Computed values

| Compound | Symmetry | Case | Functional | Result | measured |
|---|---|---|---|---|---|
| CuO | P4₂/mmc, #131 | ε_biax = +0.5% in the (001) plane | LDA | unit-cell edge length a 2.874 Å; unit-cell parameter c 5.037 Å; mass density 6.349 g/cm³; avg. NN distance r_NN 1.911 Å; minimum first-shell coordination distance d_min of Cu 1.911 Å; maximum first-shell bond length around copper 1.911 Å | unstrained CuO (tenorite, C2/c): density 6450 kg/m³ |
| ordered PbS₀.₂₅Se₀.₇₅ | I4/mmm, #139 | - | PBEsol | unit-cell edge length a 6.056 Å; unit-cell parameter c 24.23 Å; mass density 8.206 g/cm³; avg. NN distance r_NN 3.004 Å; minimum first-shell coordination distance d_min of Se 3.028 Å; maximum first-shell bond length around selenium 3.116 Å | - |
| Sc2AlGaO6 | Cm | -2.4% biaxial strain in the (010) plane | PBE | unit-cell edge length a 11.67 Å; b 3.132 Å; unit-cell parameter c 6.254 Å; mass density 4.290 g/cm³; avg. NN distance r_NN 1.923 Å; minimum first-shell coordination distance d_min of Ga 1.866 Å | - |
| CoNiAl₂ | P4/mmm, #123 | ε_biax = -1.2% in the (110) plane | PBE | unit-cell edge length a 4.074 Å; unit-cell parameter c 2.853 Å; mass density 6.021 g/cm³; avg. NN distance r_NN 2.487 Å; minimum first-shell coordination distance d_min of Co 2.487 Å; maximum first-shell bond length around cobalt 2.487 Å | - |
| ordered W₀.₅Mo₀.₅ | Cmme, #67 | ε_biax = -1.6% in the (001) plane | PBEsol | unit-cell edge length a 3.089 Å; b 4.374 Å; unit-cell parameter c 9.023 Å; mass density 15.24 g/cm³; avg. NN distance r_NN 2.677 Å; minimum first-shell coordination distance d_min of W 2.677 Å | - |
| AgAlSSe | Cc, #9 | ε_biax = -0.75% in the (010) plane | PBE | unit-cell edge length a 8.254 Å; b 8.388 Å; unit-cell parameter c 6.701 Å; mass density 4.406 g/cm³; avg. NN distance r_NN 2.379 Å; minimum first-shell coordination distance d_min of Ag 2.549 Å | - |
| 3R-MoSe₂ | - | - | rev-vdW-DF2 | unit-cell edge length a 3.307 Å; unit-cell parameter c 19.46 Å; mass density 6.864 g/cm³; avg. NN distance r_NN 2.540 Å; minimum first-shell coordination distance d_min of Se 2.539 Å; maximum first-shell bond length around selenium 2.540 Å | a = 3.296 Å (3R); MoSe2 (2H, P63/mmc): density 6.9 g/cm³ |
| HfZr3N4 | C2/m | -3% uniaxial strain along [100] | r²SCAN | unit-cell edge length a 10.40 Å; b 3.257 Å; unit-cell parameter c 5.647 Å; mass density 8.957 g/cm³; avg. NN distance r_NN 2.247 Å; minimum first-shell coordination distance d_min of Zr 2.270 Å | - |
| KNaNiF4 | Fmm2 | +2% biaxial strain in the (110) plane | r²SCAN | unit-cell edge length a 5.684 Å; b 5.486 Å; unit-cell parameter c 12.65 Å; mass density 3.313 g/cm³; avg. NN distance r_NN 2.134 Å; minimum first-shell coordination distance d_min of K 2.493 Å | - |
| W₂MoCo | Fm3̄m, #225 | uniaxial strain ε = +0.8% along [111] | PBEsol | unit-cell edge length a 6.130 Å; mass density 15.07 g/cm³; avg. NN distance r_NN 2.648 Å; minimum first-shell coordination distance d_min of Mo 2.649 Å; maximum first-shell bond length around molybdenum 2.670 Å; mean transverse normal strain -0.236 % | - |
| ordered Sn₀.₁₂₅Si₀.₃₇₅Ge₀.₅ | R3m, #160 | - | LDA | unit-cell edge length a 3.984 Å; unit-cell parameter c 39.21 Å; mass density 4.560 g/cm³; avg. NN distance r_NN 2.404 Å; minimum first-shell coordination distance d_min of Si 2.364 Å; maximum first-shell bond length around silicon 2.422 Å | - |
| tistarite (Ti₂O₃) | - | uniaxial strain ε = +1% along [0001] | PBEsol | unit-cell edge length a 5.028 Å; unit-cell parameter c 14.03 Å; mass density 4.663 g/cm³; avg. NN distance r_NN 2.002 Å; minimum first-shell coordination distance d_min of O 2.002 Å; maximum first-shell bond length around oxygen 2.059 Å | unstrained Ti2O3 (D5_1, R-3c): a = 5.139, c = 13.659 Å; unstrained Ti2O3 (trigonal, R-3c): density 4.6 g/cm³ |
| SrPbP | P-6m2 | - | PBE | unit-cell edge length a 4.884 Å; unit-cell parameter c 4.353 Å; mass density 6.016 g/cm³; avg. NN distance r_NN 3.067 Å; minimum first-shell coordination distance d_min of P 2.820 Å; maximum first-shell bond length around phosphorus 2.820 Å | - |
| HfGeSi₄N₈ | I4̄, #82 | ε_biax = -4.5% in the (001) plane | PBE | unit-cell edge length a 6.463 Å; unit-cell parameter c 7.124 Å; mass density 5.307 g/cm³; avg. NN distance r_NN 1.765 Å; minimum first-shell coordination distance d_min of Hf 1.992 Å; maximum first-shell bond length around hafnium 1.992 Å | - |
| ordered Sn₀.₂₅Ge₀.₇₅Se₀.₅S₀.₅ | Pm, #6 | ε_biax = +1.5% in the (001) plane | rev-vdW-DF2 | unit-cell edge length a 4.401 Å; b 3.931 Å; unit-cell parameter c 10.96 Å; mass density 4.896 g/cm³; avg. NN distance r_NN 2.513 Å; minimum first-shell coordination distance d_min of Se 2.614 Å | - |
| Ru3Ni | P-6m2 | +3% biaxial strain in the (0001) plane | PBE | unit-cell edge length a 2.778 Å; unit-cell parameter c 8.230 Å; mass density 10.93 g/cm³; avg. NN distance r_NN 2.600 Å; minimum first-shell coordination distance d_min of Ni 2.591 Å; maximum first-shell bond length around nickel 2.778 Å | - |
| FeCo₂CSn | P4/mmm, #123 | - | PBE | unit-cell edge length a 3.843 Å; unit-cell parameter c 3.890 Å; mass density 8.798 g/cm³; avg. NN distance r_NN 2.086 Å; minimum first-shell coordination distance d_min of Co 1.922 Å; maximum first-shell bond length around cobalt 1.922 Å | - |
| YSc₂InN₄ | Pmm2, #25 | ε_biax = +1% in the (001) plane | PBEsol | unit-cell edge length a 3.303 Å; b 4.674 Å; unit-cell parameter c 6.490 Å; mass density 5.796 g/cm³; avg. NN distance r_NN 2.271 Å; minimum first-shell coordination distance d_min of Y 2.341 Å | - |
| InGa₃Al₂N₆ | P4̄m2, #115 | ε_biax = -1.5% in the (001) plane | PBE | unit-cell edge length a 3.188 Å; unit-cell parameter c 13.99 Å; mass density 5.396 g/cm³; avg. NN distance r_NN 1.951 Å; minimum first-shell coordination distance d_min of Ga 1.957 Å; maximum first-shell bond length around gallium 1.972 Å | - |
| Nd₆Co₆As₁₇ | I4̄3m, #217 | - | PBE | unit-cell edge length a 10.56 Å | - |
| ZnS | P63mc | - | PBEsol | unit-cell edge length a 3.786 Å; unit-cell parameter c 43.30 Å; mass density 4.214 g/cm³; avg. NN distance r_NN 2.319 Å; minimum first-shell coordination distance d_min of Zn 2.318 Å; maximum first-shell bond length around zinc 2.323 Å | ZnS (phase not stated): density 4.102 g/cm³ |
| D03 Fe₃Si | - | under 10 GPa pressure | PBE | unit-cell edge length a 5.521 Å; mass density 7.719 g/cm³; avg. NN distance r_NN 2.391 Å; minimum first-shell coordination distance d_min of Si 2.391 Å; maximum first-shell bond length around silicon 2.391 Å; volume strain ε_V -4.146 % | Fe3Si (D0_3, Fm-3m) at ambient pressure: density 7.25 g/cm³ (from lattice parameters); Fe3Si (gupeiite, Fm-3m) at ambient pressure: a = 5.67 Å |
| Cs3Rb | Fm-3m | - | PBEsol | unit-cell edge length a 11.76 Å; mass density 1.978 g/cm³; avg. NN distance r_NN 5.092 Å; minimum first-shell coordination distance d_min of Cs 5.092 Å; maximum first-shell bond length around cesium 5.092 Å | - |
| rutile TiO₂ | - | uniaxial strain ε = +1% along [001] | PBEsol | unit-cell edge length a 4.579 Å; unit-cell parameter c 2.972 Å; mass density 4.257 g/cm³; avg. NN distance r_NN 1.952 Å; minimum first-shell coordination distance d_min of Ti 1.952 Å; maximum first-shell bond length around titanium 1.972 Å | unstrained TiO2 (rutile, P42/mnm): a = 4.584, c = 2.953 Å, density 4.1 g/cm³ (powder) |
| AlB₃N₄ | Imm2, #44 | under 2 GPa pressure | PBE+D3(BJ) | unit-cell edge length a 2.634 Å; b 12.09 Å; unit-cell parameter c 4.700 Å; mass density 2.562 g/cm³; avg. NN distance r_NN 1.497 Å; minimum first-shell coordination distance d_min of Al 1.658 Å | - |
| ordered Sn₀.₅Ge₀.₅Se₀.₂₅S₀.₅Te₀.₂₅ | Pm, #6 | Pm ordered phase, 67% dissimilar pairs | PBEsol | unit-cell edge length a 4.525 Å; b 3.950 Å; unit-cell parameter c 10.88 Å; mass density 5.579 g/cm³; avg. NN distance r_NN 2.577 Å | - |
| K₂SeBr₆ | Fm3̄m, #225 | - | LDA | unit-cell edge length a 10.09 Å; mass density 4.112 g/cm³; avg. NN distance r_NN 2.773 Å; minimum first-shell coordination distance d_min of Se 2.545 Å; maximum first-shell bond length around selenium 2.545 Å | a = 10.38 Å (K2PtCl6 type (J1_1)) |
| Mn2P2S3Se3 | R3 | +2% biaxial strain in the (0001) plane | rev-vdW-DF2 | unit-cell edge length a 6.299 Å; unit-cell parameter c 19.19 Å; mass density 3.815 g/cm³; avg. NN distance r_NN 2.237 Å; minimum first-shell coordination distance d_min of P 2.066 Å; maximum first-shell bond length around phosphorus 2.227 Å | - |
| GaSn | Imm2, #44 | ε_biax = +1% in the (001) plane | PBE | unit-cell edge length a 5.532 Å; b 16.85 Å; unit-cell parameter c 3.106 Å; mass density 6.486 g/cm³; avg. NN distance r_NN 2.855 Å; minimum first-shell coordination distance d_min of Ga 2.755 Å | - |
| ScTaFe₃Pt₃ | P4̄m2, #115 | ε_biax = +1% in the (001) plane | PBE | unit-cell edge length a 3.886 Å; unit-cell parameter c 7.852 Å; mass density 13.70 g/cm³; avg. NN distance r_NN 2.696 Å; minimum first-shell coordination distance d_min of Sc 2.748 Å; maximum first-shell bond length around scandium 2.861 Å | - |
| NaBiSSe | I4₁md, #109 | - | PBE | unit-cell edge length a 5.821 Å; unit-cell parameter c 12.06 Å; mass density 5.576 g/cm³; avg. NN distance r_NN 2.860 Å; minimum first-shell coordination distance d_min of S 2.809 Å; maximum first-shell bond length around sulfur 3.035 Å | - |
| Zn5S3Se2 | R3m | +2.4% uniaxial strain along [1-100] | LDA | unit-cell edge length a 3.885 Å; unit-cell parameter c 46.77 Å; mass density 4.814 g/cm³; avg. NN distance r_NN 2.331 Å; minimum first-shell coordination distance d_min of Se 2.385 Å; maximum first-shell bond length around selenium 2.417 Å | - |